Ni2YB2C(100) in I4/mmm, 3.5 Å film; DFT-r2SCAN; E_surf 2.29 J m-2